First-principles data

compound, space group, case, method, remark, result
cadmium metastannate, P21/m, "(010) slab, slab thickness = 8.1 Å", HSE06, -, ionization potential 6.7 eV
TiWO3, C2/m, "(100) surface, 5.2 Å film", HSE06, doubtful: it includes the strain energy of another functional's geometry, surface formation energy 1.2 J/m²
intermetallic Zr3Rh2PdIn3, P-62m, -, MS-PBEl, -, atomic volume 19 Å3/atom
intermetallic V2Mo13, P-1, "(010) slab, slab thickness = 12.7 Å", HSE06, doubtful: it includes the strain energy of another functional's geometry, surface formation energy 3.4 J/m²
ilmenite-type ZnGeO3, R-3, "Rh substituting for Zn, 1 in 8", HSE06, -, calculated energy separation between the highest filled and lowest empty states 1.595 eV; total spin moment per cell 1 Bohr magnetons; highest spin magnetic moment among all atomic sites 0.799 Bohr magnetons
Y5Sb3 (yttrium antimonide), P63/mcm, -, SOGGA11, -, density of states N(E) averaged over approximately EF ± 0.4 eV 0.799 states/eV per atom
intermetallic Sc2ZrIn, I4/mmm, "(100) slab, slab thickness = 13.1 Å", MACE-MPA-0 (machine-learned potential), -, surface formation energy 1.3 J/m²
KNa2Au3P2, R-3m, "As substituting for P, 1 in 16", optB86b-vdW, doubtful: it includes the strain energy of another functional's geometry, substitution energy 0.1 eV